DFT results

With BLYP+D3, we obtain for cesium tin lead iodide (Cs3Sn2PbI9) (P-3m1) (remark: doubtful: the cell and its end members may not have kept one structure) a ΔE_mix vs. Pm-3m CsSnI3 and Pm-3m CsPbI3 of 0.247 meV atom⁻¹.